HSE06@PBE run on monoclinic Ga₃AlP₄ (gallium aluminum phosphide) (space group Cm), +3% biaxial strain in the (001) plane, other dimensions held finished: calculated band gap Eg = 1.84 eV
PET-OMat-S (machine-learned potential) run on Sc6NiTe2 (space group P-62m), -0.8% uniaxial strain along [11-20] finished: energy difference ΔE with respect to the unstrained lattice = 0.387 meV/atom, uniaxial tensile stress (negative in compression) = -0.697 GPa
GGA-PBE run on trigonal C₃Si₅ (space group P3m1) finished: volume per atom = 11.8 Å3/atom
PBE+D3(BJ) run on cubic Ba₂AgSb (barium silver antimonide) (space group Fm3̄m), +1% biaxial strain in the (110) plane finished: volume per atom = 35.4 Å3/atom
GGA-PBE run on orthorhombic In₃PAs₂ (space group Imm2) (remark: doubtful) finished: Debye temperature derived from elastic moduli = 246.5 K
PET-OMAD-S+D3(BJ) (machine-learned potential) run on hexagonal MoSSe (space group P6̄m2), P-6m2 order with 5% unlike pairs finished: energy difference ΔE with respect to the P6̄m2 arrangement having 30% dissimilar-atom pairs = 2.584 meV/atom
PET-MAD-S 1.6 (machine-learned potential) run on orthorhombic Ca₂SrTi₃O₉ (calcium strontium titanium oxide) (space group Amm2), -4.5% uniaxial strain along [100], other dimensions held finished: energy difference ΔE with respect to the unstrained lattice = 27.18 meV/atom, uniaxial tensile stress (negative in compression) = -17.41 GPa
SevenNet-0 (machine-learned potential) run on monoclinic Hg₄SSe₃ (space group Pm) finished: wavenumber of the lowest-lying optical phonon at the Brillouin zone centre (negative if imaginary) = 10.62 cm⁻¹
GGA-PBE run on L12 ScGa3 (space group Pm-3m), on the lattice of ScAl3 finished: average nearest-neighbour interatomic distance = 2.903 Å, mean Ga-site bond distance (CN = 12) = 2.903 Å
GGA-PBEsol run on Ga7AlP8 (space group P3m1), -3% biaxial strain in the (0001) plane finished: hole effective mass (harmonic mean over directions) = 0.293 mₑ, energy difference ΔE with respect to the unstrained lattice = 24.52 meV/atom, mean in-plane stress σ∥ (positive = tensile) = -6.650 GPa
GGA-PBE run on InGa2AlO6 (space group Cm) finished: shortest bond length from O to its first coordination sphere = 1.839 Å, largest O–ligand distance in the first coordination shell = 2.204 Å
GGA-PBE run on trigonal Ga₂NP (space group P3m1), -0.75% uniaxial strain along [11-20] finished: energy difference ΔE with respect to the unstrained lattice = 0.389 meV/atom, uniaxial tensile stress (negative in compression) = -1.070 GPa
GGA-PBEsol run on monoclinic GeSi₅N₈ (space group Pm) finished: conduction-band effective mass = 0.47 mₑ
revTPSS run on orthorhombic W₂CoNi intermetallic (space group Pmmm), +2.25% biaxial strain in the (001) plane, other dimensions held finished: density of electronic states g(E) within roughly 0.2 eV on either side of the Fermi level = 0.780 states/eV per atom, ⟨vF⟩ = 3.539 10⁵ m/s
GGA-PBEsol run on triclinic Ag₂MgHgAs₂S₆ (space group P1), +0.75% uniaxial strain along [100] finished: conduction-band effective mass = 0.43 mₑ
GGA-PBEsol run on tetragonal HfSnS₄ (hafnium tin sulfide) (space group P4̄m2), at 1.5 GPa finished: relative volume change = -1.823 %
GGA-PBEsol run on monoclinic Cs₃AlO₃ (cesium aluminum oxide) (space group P2₁/c) finished: volume per atom = 23.1 Å3/atom
PET-OMat-S (machine-learned potential) run on Al4Sb3As (space group P-43m) (remark: without LO-TO splitting) finished: highest phonon wavenumber at q = 0 (without LO–TO splitting) = 341 cm⁻¹
GGA-PBEsol run on Sr2TiRuO6 (space group P4/mmm) finished: E_form = -2.61 eV atom⁻¹
PBEsol+D3 run on trigonal In₃GaSe₃S (space group P3m1), at 2 GPa finished: volume per atom = 25.4 Å3/atom
GGA-PBE run on trigonal Mg₃CdZn₂O₆ (magnesium cadmium zinc oxide) (space group P3m1), +2% biaxial strain in the (0001) plane, other dimensions held finished: calculated Eg^dir = 0.870 eV
GGA-PBEsol run on rhombohedral HfTi₂Nb₂N₅ (hafnium titanium niobium nitride) (space group R3m), -3% uniaxial strain along [11-20], other dimensions held finished: density of electronic states g(E) within roughly 0.2 eV on either side of the Fermi level = 0.358 states/eV per atom, energy difference ΔE with respect to the unstrained lattice = 16.90 meV/atom, uniaxial tensile stress (negative in compression) = -17.77 GPa
LDA (VWN) run on purple plague (AuAl₂) (space group Fm3̄m), +1% uniaxial strain along [111] finished: calculated band gap Eg = 0.00 eV; vs experiment: unstrained AuAl2 (Fm-3m): band gap 0 eV (a metal, no gap)
LDA+U run on monoclinic NiWO₄ (nickel tungsten oxide) (space group P2/c), +2% uniaxial strain along [100] (remark: not the ground state) finished: net magnetic moment μ = 0.33 μ_B/atom